Computed values

1. CoNi2Al3 (P4/mmm), +1% biaxial strain in the (001) plane: r2SCAN meta-GGA average DOS within approximately ±0.4 eV of the Fermi level 0.405 states/eV per atom, DOS spin polarization near E$_F$ 7.21 %, maximum site-projected spin moment 0.736 μ_B
2. HfVS4 (Pc): DFT (PBEsol) average DOS within approximately ±0.4 eV of the Fermi level 0.355 states/eV per atom, DOS spin polarization near E$_F$ 79.48 %, maximum site-projected spin moment 1.096 μ_B
3. trigonal Mo$_3$NbS$_5$Se$_3$ (No. 156): GFN1-xTB (tight binding) (remark: doubtful: it relaxed to a cell whose proportions differ from the given one's by over 8%) average DOS within approximately ±0.4 eV of the Fermi level 0.264 states/eV per atom, VRH shear modulus G 20.58 GPa, VRH-averaged elastic modulus E 54.45 GPa, stiffness matrix element C11 131.8 GPa, stiffness matrix element C12 36.41 GPa, stiffness matrix element C13 12.05 GPa
4. WMo6C7 (P-6m2): DFT (PBE) average DOS within approximately ±0.4 eV of the Fermi level 0.221 states/eV per atom
5. monoclinic SbB$_7$N$_8$ (No. 8): WC (remark: doubtful) average DOS within approximately ±0.4 eV of the Fermi level 0.048 states/eV per atom
6. orthorhombic Ba$_8$Sb$_2$AsP (No. 38): rSCAN average DOS within approximately ±0.4 eV of the Fermi level 0.539 states/eV per atom
7. monoclinic ordered As$_2$Se$_{0.5}$S$_{0.5}$ (No. 7): vdW-DF-cx average DOS within approximately ±0.4 eV of the Fermi level 0.383 states/eV per atom
8. TaW2Mo2C5 (P-6m2), P-6m2 order with 7% unlike pairs: DFT (PBEsol) average DOS within approximately ±0.4 eV of the Fermi level 0.296 states/eV per atom, energy difference ΔE with respect to the P3m1 arrangement having 20% dissimilar-atom pairs -0.291 meV/atom
9. trigonal In$_4$SbAlN$_6$ (No. 156): DFT-LDA average DOS within approximately ±0.4 eV of the Fermi level 0.165 states/eV per atom
10. monoclinic Si$_8$C$_5$Ge$_3$ (No. 6), external pressure of 20 GPa: DFT (PBE) average DOS within approximately ±0.4 eV of the Fermi level 0.175 states/eV per atom
11. tetragonal Ru$_5$Cu$_2$Al$_7$ (No. 123), (001)-plane biaxial strain: +2.4%: DFT (PBE) (remark: doubtful: the average over energy may be far from the value at the Fermi level itself, and can even change the other way) average DOS within approximately ±0.4 eV of the Fermi level 0.475 states/eV per atom
12. orthorhombic AgAu$_3$S$_8$ (No. 38): AM05 average DOS within approximately ±0.4 eV of the Fermi level 0.321 states/eV per atom
13. monoclinic Ta$_6$O$_{13}$ (No. 12), (001)-plane biaxial strain: +1.6%: DFT (PBE) average DOS within approximately ±0.4 eV of the Fermi level 0.296 states/eV per atom, average in-plane stress (σ$_{xx}$ + σ$_{yy}$)/2 (tensile > 0) 5.976 GPa
14. Mo2TiWTe8 (Pmm2, No. 25): optB88-vdW average DOS within approximately ±0.4 eV of the Fermi level 0.426 states/eV per atom
15. α-MnTe (P63/mmc), spins ferromagnetic: DFT (PBEsol) average DOS within approximately ±0.4 eV of the Fermi level 0.996 states/eV per atom, DOS spin polarization near E$_F$ -39.62 %, maximum site-projected spin moment 3.253 μ_B; vs experiment: MnTe (NiAs type, P63/mmc): ordered moment = 5 μB (for Mn)
16. Ca5Bi3 (P63/mcm), on the lattice of Ba5Bi3: DFT (PBEsol) (remark: doubtful) average DOS within approximately ±0.4 eV of the Fermi level 0.500 states/eV per atom
17. monoclinic TaNb$_2$N$_3$ (No. 10): AM05 average DOS within approximately ±0.4 eV of the Fermi level 0.445 states/eV per atom
18. CuGe2Zn3O6 (P4mm): rSCAN (remark: doubtful) average DOS within approximately ±0.4 eV of the Fermi level 0.140 states/eV per atom
19. tetragonal YAsGa$_4$Al$_2$N$_8$ (No. 119): DFT (PBE) average DOS within approximately ±0.4 eV of the Fermi level 0.058 states/eV per atom
20. TaNbW2Se8 (Pmm2), -1.6% biaxial strain in the (010) plane: rev-vdW-DF2 average DOS within approximately ±0.4 eV of the Fermi level 0.397 states/eV per atom, strain energy E$_s$ 7.526 meV/atom, average in-plane stress (σ$_{xx}$ + σ$_{yy}$)/2 (tensile > 0) -3.493 GPa
21. orthorhombic NbCoAl (No. 38), +0.5% axial strain in the [010] direction: DFT (PBEsol) average DOS within approximately ±0.4 eV of the Fermi level 0.946 states/eV per atom, strain energy E$_s$ 0.278 meV/atom, uniaxial stress (tension positive) 1.501 GPa
22. trigonal Bi$_7$AsTe$_4$ (No. 156), lattice parameters set to Bi$_7$AsSe$_4$ values: WC average DOS within approximately ±0.4 eV of the Fermi level 0.400 states/eV per atom
23. hexagonal ordered Ta$_{0.5}$Nb$_{0.5}$N (No. 187), P$\bar{6}$m2 atomic arrangement with 25% mixed pairs: DFT (PBE) average DOS within approximately ±0.4 eV of the Fermi level 0.091 states/eV per atom
24. trigonal CrMoN$_2$ (No. 156), P3m1 atomic arrangement with 12% mixed pairs: DFT (PBEsol) (remark: doubtful) average DOS within approximately ±0.4 eV of the Fermi level 0.589 states/eV per atom
25. monoclinic Hf$_2$S$_2$SeTe (No. 6): PBE+D3(BJ) (remark: doubtful: the average over energy may be far from the value at the Fermi level itself, and can even change the other way) average DOS within approximately ±0.4 eV of the Fermi level 0.324 states/eV per atom
26. trigonal TaVCN (No. 157), -1.5% axial strain in the [11$\bar{2}$0] direction: RPBE average DOS within approximately ±0.4 eV of the Fermi level 0.615 states/eV per atom
27. WTaS2Se2 (P3m1, no. 156), at the lattice parameters of WVS2Se2: DFT (PBEsol) average DOS within approximately ±0.4 eV of the Fermi level 0.353 states/eV per atom
28. trigonal In$_3$Ga$_3$N$_4$Sb$_2$ (No. 156): DFT (PBE) average DOS within approximately ±0.4 eV of the Fermi level 0.247 states/eV per atom
29. trigonal TaW$_3$S$_7$Se (No. 156), +3% [1$\bar{1}$00]/[0001] shear strain: PBE+D3(BJ) average DOS within approximately ±0.4 eV of the Fermi level 0.176 states/eV per atom, strain energy E$_s$ 0.920 meV/atom, shear stress 0.533 GPa
30. La3Pd3As4 (I-43d): r2SCAN meta-GGA average DOS within approximately ±0.4 eV of the Fermi level 0.755 states/eV per atom
31. orthorhombic Nb$_2$WMoSe$_8$ (No. 44), (010)-plane biaxial strain: +3%: DFT-LDA (remark: doubtful) average DOS within approximately ±0.4 eV of the Fermi level 0.403 states/eV per atom
32. Mo5B2Si (I4/mcm), at 10 GPa: DFT (PBE) average DOS within approximately ±0.4 eV of the Fermi level 0.584 states/eV per atom